Task: estimate the r²SCAN+rVV10 result for an isolated Mo adatom on Cu(100) under 3% biaxial tensile strain.
Answer: closest Cu separation at the energetically most favourable adsorption site 2.59 angstrom, adsorption height at the most stable site, measured from the clean surface's topmost atom 1.79 angstrom, Bader charge at the most stable site 0.36 e and absolute value of the Hirshfeld-projected spin moment on the adatom, most stable site 3.95 μ_B